Simulation summary

compound; space group; system; theory; remark; net spin on the atom (in its Voronoi cell) [electrons]
HfO2 (hafnium oxide); Pca2_1, orthorhombic; Si-vacancy pair (SiHf–VO), charge +1, spin 1/2, on the O site with 4 Hf at a mean 2.18 Å, about C1 symmetry, nucleus: Si with 5 O at 1.74 to 1.86 Å, part of the defect, 3.77 Å from the atom with the most spin; PBEsol on HSE06 geometries; the electron may be partly the host's own; 0.001
3C-SiC; F-43m; Al on Si's site next to B on Si's site, 3C polytype, charge -1, spin 1/2, about Cs symmetry, nucleus: C with 3 Si at 1.85 to 1.86 Å and 1 Al at 1.96 Å, 3.28 Å from the atom with the most spin, mean of 2 alike; r2SCAN on HSE06 geometries; -; 0.033